Calculated properties

PET-MAD (a learned potential) predicts that a Σ3 twist (110) grain boundary in Cu with its tight atom taken out, in a 2-fold cell has an average segregation energy per defect of -0.73 eV, a boundary energy γ of 0.895 J/m2 and a volume expansion per unit boundary area of 0.229 Å.
r2SCAN meta-GGA predicts that a (21$\bar{3}$0) grain boundary in ruthenium with interstitial oxygen at both site 1 and site 2 has an average segregation energy per defect of -2.09 eV, a boundary energy γ of -0.316 J/m2, a volume expansion per unit boundary area of 0.560 Å and a specific resistance AR of 0.7484 fΩ m².